Simulation summary

free-standing ZrO2 slab (parent phase: polar orthorhombic Pca21, orientation: (101), cation layers: 6), polar axis c, 1×2 cell, with 1 × (O²⁻ added on the positive face and O²⁻ taken off on the negative face) per 74 Å² cell | r2SCAN on r2SCAN+rVV10 geometries (remark: not checked against measurements) | γ_surf (mean of both faces) 1.72 J/m2 | ΔE_tot w.r.t. the bulk P21/c phase 713.5 meV per cation | E_rel of the parent crystal (reference: bulk monoclinic P21/c) 50.0 meV per cation | per-pair energy of adding charges to the surfaces of the bare film (negative means energetically favourable) -0.887 eV | vacuum level offset ΔE_vac (positive polar face minus negative polar face) 0.28 eV
free-standing HfO2 slab (parent phase: polar orthorhombic Pca21, orientation: (111), cation layers: 3), polar axis c, with 4 H2O taken up on each face and 1 × (H⁺ taken off on the positive face and H⁺ added on the negative face) per 45 Å² cell | one-shot HSE06 on r2SCAN+rVV10 orbitals and geometries (remark: not checked against measurements) | γ_surf (mean of both faces, relative to the crystal and free H2O at 0 K) -0.21 J/m2 | energy above the monoclinic bulk (space group P21/c), with H2O referenced to the free molecule at 0 K -24.5 meV per cation | E_rel of the parent crystal (reference: bulk monoclinic P21/c) 71.9 meV per cation | total adsorption energy E_ads of H2O per cell, referenced to the clean film (negative = exothermic) -8.388 eV
a free-standing (01-12) film of 8 cation layers cut from α (corundum, R-3c) Al2O3, indexed on a 4.8 × 4.8 × 13.0 Å cell, with 1 × (O added as a peroxide) on each face per 24 Å² cell | one-shot HSE06 on r2SCAN+rVV10 orbitals and geometries (remark: not checked against measurements) | γ_surf (mean of both faces, relative to the crystal and free O2 at 0 K) 2.61 J/m2 | excess energy over the bulk corundum-type α phase (space group R-3c) and isolated O2 at 0 K 495.5 meV per cation | reaction energy per O added to the bare film as a peroxide from O2 (negative if favourable) 1.231 eV | shift in bulk-based ionization potential from the bare-slab value (averaged over both surfaces) 1.47 eV
freestanding (100)-oriented nonpolar Pbcn Hf0.5Zr0.5O2 thin film with a thickness of 8 cation layers, indexed on a 4.9 × 5.7 × 5.2 Å cell, Hf and Zr in alternate planes, bare | one-shot HSE06 on r2SCAN+rVV10 orbitals and geometries (remark: not checked against measurements) | γ_surf (mean of both faces) 1.89 J/m2 | ΔE_tot w.r.t. the bulk P21/c phase 518.4 meV per cation | E_rel of the parent crystal (reference: bulk monoclinic P21/c) 82.2 meV per cation
free-standing β-Ga2O3 (100) slab (C2/m phase) with 8 cation layers, indexed on a 12.2 × 3.0 × 5.8 Å cell, bare | PBEsol on r2SCAN+rVV10 geometries (remark: not checked against measurements) | γ_surf (mean of both faces) 0.59 J/m2 | energy relative to the bulk β (C2/m) phase 81.5 meV per cation | absolute vacuum-level difference between the two surfaces 0.00 eV
(100) slab in vacuum with 8 cation layers cleaved from bulk rock-salt MgO (space group Fm-3m), at +2% biaxial strain, bare | PBEsol on r2SCAN+rVV10 geometries (remark: not checked against measurements) | γ_surf (mean of both faces, relative to the equally strained crystal) 1.09 J/m2 | energy relative to the bulk rock salt (Fm-3m) phase without strain 161.1 meV per cation | energy of the equally strained crystal that it was cut from relative to the bulk rock salt (Fm-3m) phase without strain 6.0 meV per cation | absolute vacuum-level difference between the two surfaces 0.00 eV
CuAl in C2/m, monoclinic, (001) face, outer planes as cut: Al/Al/Al/Cu at depths of 0.0/0.2/0.4/1.7 Å, axes: 12.1 × 4.1 × 6.9 Å | optB88-vdW//rev-vdW-DF2 (remark: not checked against measurements) | γ_surf (at mid-range chemical potentials) 1.39 J/m2
Rh2Si in Pnma, (011) surface, outer planes as cut: Rh2/Rh2/Rh2/Si2 at depths of 0.0/0.4/1.3/1.4 Å, axes: 5.5 × 3.9 × 7.4 Å | r2SCAN+rVV10//rev-vdW-DF2 (remark: not checked against measurements) | γ_surf (at mid-range chemical potentials) 3.03 J/m2
Pbcn SnO2 (100) slab model (α-PbO2 prototype, 6 cation layers, no substrate), indexed on a 4.7 × 5.7 × 5.2 Å cell, bare | r2SCAN on r2SCAN+rVV10 geometries (remark: not checked against measurements) | γ_surf (mean of both faces) 1.92 J/m2 | relative energy with respect to the bulk rutile phase (P42/mnm) 648.3 meV per cation | energy of the parent bulk crystal relative to bulk rutile (P42/mnm) 50.4 meV per cation | absolute vacuum-level difference between the two surfaces 0.00 eV
ZrAl3 in I4/mmm, tetragonal, (103) face, outer planes as cut: Al/Zr/Al/Zr at depths of 0.0/0.4/0.8/1.3 Å, axes: 4.0 × 4.0 × 17.3 Å | RPBE//rev-vdW-DF2 (remark: not checked against measurements) | γ_surf (at mid-range chemical potentials) 1.91 J/m2
NiSi2 in Fm-3m, cubic, (311) face, outer planes as cut: Si/Ni/Si/Si at depths of 0.0/0.4/0.8/1.6 Å | r2SCAN+rVV10//rev-vdW-DF2 (remark: not checked against measurements) | γ_surf 1.66 J/m2
TiN in Fm-3m, cubic, (331) face, unreconstructed, vicinal to N-ended (111), second lowest-energy edge termination in PBEsol at midway chemical potentials, whose least coordinated atom is N with 2 neighbours, with 0.33 more N atoms per period than the crystal and its terraces would have | RPBE on rescaled PBEsol geometries (remark: not checked against measurements; a single point with large forces left, so relaxing it would change the energy; may include a rearrangement that the flat terrace's cell can't make) | γ_surf (chemical potentials midway between the pure elements' limits) 4.27 J/m2
CoSi2, (335) face, fluorite structure, unreconstructed, terrace ending in a whole Si-Co-Si layer, vicinal to (111), lowest-energy edge termination in PBEsol at midway chemical potentials, whose least coordinated atom is Si with 5 neighbours, with 1 more Si atom per period than the crystal and its terraces would have | DFT-PBEsol (remark: not checked against measurements) | γ_surf (chemical potentials midway between the pure elements' limits) 1.98 J/m2
a free-standing (112) film of 6 cation layers cut from anatase (I41/amd) TiO2, with 3 H2O taken up on each face per 29 Å² cell | r2SCAN on r2SCAN+rVV10 geometries (remark: the same calculation in r2SCAN+rVV10 missed its lab check) | γ_surf (mean of both faces, relative to the crystal and free H2O at 0 K) -0.63 J/m2 | ΔE_ads per H2O vs. the bare slab (exothermic if negative) -0.982 eV
Al3Sc in Pm-3m, (111) surface | optB88-vdW//rev-vdW-DF2 (remark: not checked against measurements) | γ_surf 1.27 J/m2
Mo5Si3 in I4/mcm, tetragonal, (101) face, outer planes as cut: Si/Mo/Mo/Si at depths of 0.0/0.4/1.1/1.5 Å, axes: 9.7 × 9.7 × 4.9 Å | RPBE//rev-vdW-DF2 (remark: not checked against measurements) | γ_surf (at mid-range chemical potentials) 2.19 J/m2
(110) slab in vacuum with 3 cation layers cleaved from bulk rock-salt AlN (space group Fm-3m), bare | r2SCAN+rVV10 (remark: not checked against measurements; unsure, as the film's gap is nearly or fully closed in r2SCAN+rVV10) | γ_surf (mean of both faces) 4.12 J/m2 | total energy minus that of bulk wurtzite (B4, P63mc) 2258.4 meV per cation | absolute vacuum-level difference between the two surfaces 0.00 eV